Q: What does DFT-r2SCAN give for MnFeSn4(100) surface (space group I422, no. 97) (thickness t = 9.7 Å)?
A: The mean density of states in a window of roughly ±0.2 eV centred on EF is 0.684 states/eV per atom, the near-EF spin polarization is -33.65 % and the largest local magnetic moment (spin contribution) is 3.611 μB.